{"formula": "Σ31 (7-32)[11-2] symmetric tilt grain boundary in fcc Al", "xc": "r2SCAN", "nearest-neighbour Al–Al spacing (minimum) [angstrom]": 2.54}